Crystal; Symmetry; Method; Remark; Result
Hg2SeS; C2/m; r²SCAN; -; hole mass (harmonic mean over directions) 0.429 m_e
Ir4P4Te3S; R3; GGA-PBEsol; -; "hole mass (harmonic mean over directions) 0.375 m_e; shear modulus (Hill average) 107.8 GPa; Young's modulus (Hill average) 269.4 GPa; highest zone-centre vibration of the computed cell 406.9 cm⁻¹; energy of mixing from IrPTe and IrPS in the P213 structure 63.92 meV/atom; Poisson's ratio (Hill average) 0.250"
In₃Na₂Br₅; C2/m, no. 12; r²SCAN; -; hole mass (harmonic mean over directions) 1.169 m_e
Cu₂BeSiTe₄; I-4, no. 82; r²SCAN; -; hole mass (harmonic mean over directions) 0.243 m_e
W₂ZnCaO₈; I-4, no. 82; vdW-DF-cx; doubtful; hole mass (harmonic mean over directions) 2.015 m_e
Hg₂Mg₄Te₅S; P1, no. 1; r²SCAN; -; "hole mass (harmonic mean over directions) 0.371 m_e; highest zone-centre vibration of the computed cell 323.2 cm⁻¹; energy of mixing from Mg2HgTe3 and Mg2HgS3 in the Cc structure 30.15 meV/atom"
TiGeN₂O; Cc, no. 9; r²SCAN; -; "hole mass (harmonic mean over directions) 1.928 m_e; highest zone-centre vibration of the computed cell 893.7 cm⁻¹; energy of mixing from Ge2N2O and Ti2N2O in the Cmc21 structure 32.42 meV/atom"
Cs2CaI4; I4/mmm; PBEsol+SOC; doubtful; hole mass (harmonic mean over directions) 2.299 m_e
PbRhNb; F-43m, no. 216; MVS; -; hole mass (harmonic mean over directions) 0.447 m_e
ordered MgS₀.₈Se₀.₂; C2/m, no. 12; r²SCAN; doubtful; hole mass (harmonic mean over directions) 0.729 m_e
MgCdZn3O5; Imm2; GGA-PBEsol; -; "hole mass (harmonic mean over directions) 0.505 m_e; shear modulus (Hill average) 33.73 GPa; Young's modulus (Hill average) 93.18 GPa; Poisson's ratio (Hill average) 0.381; longitudinal speed of sound in a polycrystal 5.673 km/s"
LiNa₂N₉; C2/m, no. 12; GGA-PBEsol; -; "hole mass (harmonic mean over directions) 2.234 m_e; highest zone-centre vibration of the computed cell 2183 cm⁻¹; energy of mixing from LiN3 and NaN3 in the C2/m structure 7.727 meV/atom"
LiCaBO3; P-1; r²SCAN; doubtful; hole mass (harmonic mean over directions) 3.586 m_e
Y3Sc2InN6; P2/m; r²SCAN; -; "hole mass (harmonic mean over directions) 0.430 m_e; highest zone-centre vibration of the computed cell 635.9 cm⁻¹; energy of mixing from Sc5InN6 and Y5InN6 in the P2/m structure 60.82 meV/atom"
AgCu₃Si₂Se₆; P1, no. 1; GGA-PBEsol; -; "hole mass (harmonic mean over directions) 0.652 m_e; shear modulus (Hill average) 25.85 GPa; Young's modulus (Hill average) 69.11 GPa; highest zone-centre vibration of the computed cell 431.9 cm⁻¹; energy of mixing from Cu2SiSe3 and Ag2SiSe3 in the Cmc21 structure 5.240 meV/atom; Poisson's ratio (Hill average) 0.337"
BeZnTe2; I-42d; r²SCAN; -; "hole mass (harmonic mean over directions) 0.275 m_e; energy relative to the P-4m2 structure -12.32 meV/atom"
Ag₂Y₂Te₃Se; Cm, no. 8; WC; -; hole mass (harmonic mean over directions) 0.364 m_e
Ni₄LuY₃Sb₄; P-43m, no. 215; GGA-PBEsol; doubtful: the gap is so narrow that the bands may be inverted; hole mass (harmonic mean over directions) 0.252 m_e
Zn₃CdSe₃Te; P3m1, no. 156; r²SCAN; -; hole mass (harmonic mean over directions) 0.279 m_e
HfAg₃KSe₄; P-43m, no. 215; GAM; -; "hole mass (harmonic mean over directions) 0.827 m_e; shear modulus (Hill average) 5.24 GPa; Young's modulus (Hill average) 14.53 GPa; elastic constant C11 33.68 GPa; elastic constant C12 15.18 GPa"
Ba2ScFeO6; Fm-3m; GGA-PBEsol; "not the ground state; doubtful: the gap is so narrow that the bands may be inverted"; hole mass (harmonic mean over directions) 1.290 m_e
CuCNSe; R3m; TASK; -; hole mass (harmonic mean over directions) 0.583 m_e
Be₂HgSSe₂; P3m1, no. 156; GGA-PBEsol; -; "hole mass (harmonic mean over directions) 0.282 m_e; shear modulus (Hill average) 32.41 GPa; Young's modulus (Hill average) 83.93 GPa; elastic constant C11 103.2 GPa; elastic constant C12 39.37 GPa"
GaInSe₂I₂; Cm, no. 8; rVV10; -; "hole mass (harmonic mean over directions) 0.378 m_e; shear modulus (Hill average) 7.88 GPa; Young's modulus (Hill average) 20.69 GPa; Poisson's ratio (Hill average) 0.313"
Bi₄Sr₃BaCs₄; I-42m, no. 121; GGA-PBEsol; doubtful; hole mass (harmonic mean over directions) 0.834 m_e
CdMg2S2Se; R3m; GGA-PBEsol; -; "hole mass (harmonic mean over directions) 0.413 m_e; shear modulus (Hill average) 16.45 GPa; Young's modulus (Hill average) 44.84 GPa; elastic constant C11 78.97 GPa; elastic constant C12 45.97 GPa"
ZrHfCa₂O₆; C2/m, no. 12; optB88-vdW; -; hole mass (harmonic mean over directions) 0.951 m_e
NbTaAs₂O₁₀; Amm2, no. 38; r²SCAN; -; hole mass (harmonic mean over directions) 1.774 m_e
ordered Sn₀.₅Si₀.₅O₂; C222₁, no. 20; PBEsol+U; -; hole mass (harmonic mean over directions) 3.613 m_e
Ac₃K₂CsTe₆; C2/m, no. 12; r²SCAN; -; "hole mass (harmonic mean over directions) 0.526 m_e; highest zone-centre vibration of the computed cell 122.8 cm⁻¹; energy of mixing from CsAcTe2 and KAcTe2 in the R-3m structure 11.75 meV/atom"
AlScLa₂O₆; P-6m2, no. 187; GGA-PBEsol; -; hole mass (harmonic mean over directions) 1.470 m_e
Hg₂Ag₄Si₂Te₅Se₃; P1, no. 1; DFT-LDA; -; hole mass (harmonic mean over directions) 0.549 m_e